Crystal	Space group	Method	Remark	Largest atomic moment [μB]	Magnetisation [T]	Size of the spin polarisation at Fermi level [%]	Lead of parallel spins over the best other order [meV per magnetic atom]
Fe11O16	P-4m2	r²SCAN+U	-	3.90	0.94	100	-169
Ni2VGe	P6_3/mmc	DFT (r2SCAN)	-	1.37	0.00	0.00	-55
Ti9Co8Sn3C6	P4/mmm	DFT (r2SCAN)	the magnetic order is undecided	1.27	0.00	0.00	-21
MoFe4Ir7	R3m	DFT (r2SCAN)	-	3.12	0.00	0.00	-32